We ran LDA on PBEsol geometries on silicon atoms randomly occupying aluminum lattice sites in CuAl2 intermetallic in I4/mcm, tetragonal (c = 2.9/100 per lattice site, or 4% relative to Al sites only) and found that its density of states at the Fermi level is 0.32 states/(eV atom).
We ran PBEsol on magnesium atoms randomly occupying titanium lattice sites in titanium silicide TiSi2 in Fddd, orthorhombic (c = 2.9/100 per lattice site, or 9% relative to Ti sites only) and found that its density of states at the Fermi level is 0.37 states/(eV atom).
We ran LDA on PBEsol geometries on randomly distributed O interstitials in Ni2Al3 intermetallic in P-3m1, trigonal (6.0 per 100 lattice sites, begun near sites of Ni, with those atoms pushed between the sites instead) (remark: not fully relaxed) and found that its density of states at the Fermi level is 0.31 states/(eV atom).